Simulation summary

crystal & space group & case & theory & result \\
\hline
YNb3S6 & P63/mcm & at 600 K & DFT (r2SCAN) & cubic anharmonicity of the forces at classical thermal amplitudes as a percentage of the harmonic term 19; four-phonon share of heat-carrying phonon scattering in per cent 7; percentage of lattice thermal conductivity from wave-like tunnelling 3 \\
LaPdAu4 & #187 & - & DFT (r2SCAN) & EPC constant λ 0.65; percentage of the electron-phonon coupling constant λ from the three lowest branches 59 %; critical temperature for superconductivity 0.99 K; T_c (anisotropic) 1.1 K; McMillan T_c 1.2 K; T_c^AD 1.2 K \\
KMnP & #129 & - & r2SCAN+rVV10 and HSE06 & ion-clamped dielectric constant 6.37; lattice contribution to the static dielectric constant 3.06; refractive index 2.52; n_max − n_min 0.438; normal-incidence reflectivity from ε_∞ 0.187; electronic contribution to the polarizability 10.2 Å³ per formula unit \\
ScTiTaO6 & #102 & p-type conduction & HSE06+SOC & 600 K Seebeck coefficient when doped to 1e+18 carriers per cubic centimeter 668 μV/K; 600 K Seebeck coefficient when doped to 1e+19 carriers per cubic centimeter 470 μV/K; 600 K Seebeck coefficient when doped to 1e+20 carriers per cubic centimeter 275 μV/K; 600 K Seebeck coefficient when doped to 1e+21 carriers per cubic centimeter 103 μV/K \\
LiCaGaN2 & #14 & evaluated at temperature T = 600 K & DFT (r2SCAN) & κ_ph 3.9 W/m·K; isotopically pure κ_ph 3.9 W/m·K; κ_lat (grain size 100 nm) 3.0 W/m·K; lattice thermal diffusivity 1.2 mm²/s; isochoric heat capacity Cv 3.29 MJ/(m³ K); anharmonic phonon linewidth as a percentage of phonon frequency (weighted by heat capacity) 4.0 \\
L21 AgAuZn2 & - & - & DFT (r2SCAN) & median phonon energy weighted by contribution to the resistivity at 77 K 6.6 meV \\
LiCuO & #139 & - & DFT (r2SCAN) & vibrational frequency with the highest IR intensity 588 1/cm; maximum IR mode intensity 524 km/mol; total IR intensity 1102 km/mol; highest infrared-active longitudinal optical mode frequency 654 1/cm \\
Sc2Zr8O19 & #115 & - & DFT (r2SCAN) & highest infrared-active longitudinal optical mode frequency 738 1/cm \\